Computed values

At the hybrid DFT (HSE06) level, Fe-doped tetragonal (P42/nmc) HfO2 with Fe on 12.5% of cation sites and compensating vacancies on 3.12% of O sites (relaxed lattice parameters and positions (zero stress), one Hf28Fe4O62 SQS, no configurational averaging) (remark: not checked against measurements; the tetragonal cell is distorted, and is tetragonal only on average) shows a smallest of the three pseudocubic lattice parameters of 5.051 Å, an intermediate edge length of the pseudocubic cell of 5.087 Å and a longest pseudocubic lattice parameter of 5.126 Å.
According to DFT (LDA), antipolar orthorhombic (Pbca) HfO2 with Ce on 6.25% of the cation sites (clamped to the polar phase's (111) plane at +3% biaxial strain, in its own lowest orientation, one quasi-random Hf30Ce2O64 cell) (remark: not checked against measurements) has a smallest of the three pseudocubic lattice parameters of 5.060 Å, an intermediate edge length of the pseudocubic cell of 5.080 Å and a longest pseudocubic lattice parameter of 5.252 Å.
At the r²SCAN+rVV10 level, Ce-doped monoclinic ZrO2 (P21/c) with 6.25% of cation sites substituted (Zr30Ce2O64 SQS supercell, one configuration, matched to the polar phase's (001) plane at -1% biaxial strain, own lowest-energy orientation) (remark: not checked against measurements) shows a smallest of the three pseudocubic lattice parameters of 5.037 Å, an intermediate edge length of the pseudocubic cell of 5.236 Å and a longest pseudocubic lattice parameter of 5.340 Å.
At the r²SCAN+rVV10 level, tetragonal Hf0.5Zr0.5O2 (P42/nmc) with cation sites 3.12% occupied by Ge and O sites 1.56% vacant, uncompensated (relaxed lattice parameters and positions (zero stress), one Zr16Hf15GeO63 SQS, no configurational averaging) (remark: not checked against measurements; the tetragonal cell is distorted, and is tetragonal only on average; the atoms moved further after the cell was relaxed, which leaves some stress) shows a smallest of the three pseudocubic lattice parameters of 5.063 Å, an intermediate edge length of the pseudocubic cell of 5.064 Å and a longest pseudocubic lattice parameter of 5.188 Å.